Simulation summary

isolated neutral Na–Ti diatomic system, state: lowest found, energy reference: free atoms by scalar-relativistic PBE0 (remark: not checked against measurements) -> interatomic potential energy U(r) at r = 0.9 Å 86.01 eV, interatomic potential energy U(r) at r = 1 Å 58.84 eV, interatomic potential energy U(r) at r = 1.1 Å 39.32 eV, interatomic potential energy U(r) at r = 1.2 Å 26.10 eV, interatomic potential energy U(r) at r = 1.3 Å 17.18 eV, interatomic potential energy U(r) at r = 1.4 Å 11.35 eV